Crystal & Space group & Case & Method & Remark & Result & experiment \\
\hline
Mg$_{5}$Se$_{4}$Te & I$\bar{4}$m2, #119 & - & revPBE+D3(BJ) & - & hole mass (harmonic mean over directions) 0.700 m_e & - \\
MgZn$_{5}$O$_{6}$ & R3, #146 & at 6 GPa & SevenNet-l3i5+D3(BJ) (machine-learned potential) & - & volume 11.6 Å³/atom & - \\
Ga$_{2}$NAs & P$\bar{4}$m2, #115 & - & PET-OMAD-S (machine-learned potential) & without LO-TO splitting & highest zone-center phonon 471 cm-1 & - \\
GeSi7 & R3m & +1% biaxial strain in the (0001) plane & Tersoff (force field) & - & volume 20.6 Å³/atom & - \\
WMoSe$_{2}$Te$_{2}$ & P3m1, #156 & - & rev-vdW-DF2 & - & density 8.385 g/cm³; mean distance to the nearest neighbour 2.628 Å; lattice constant a 3.418 Å; lattice constant c 27.12 Å; mean distance from the Mo site to its 6 nearest neighbours 2.602 Å & - \\
Re$_{4}$SeTe$_{7}$ & P3m1, #156 & on the lattice of W4SeTe7 & GGA-PBEsol & doubtful & density of states within about 0.4 eV of the Fermi level 0.927 states/eV per atom; spin polarisation near the Fermi level 2.40 % & - \\
face-centered cubic Co & - & - & GGA-PBE & - & magnetic moment 1.68 μB/atom & saturation moment per atom 1.7 μB (close-packed cubic) \\
Mg$_{2}$SnSiO$_{6}$ & R3, #146 & - & rigid-ion Morse (force field) & - & volume 10.3 Å³/atom & - \\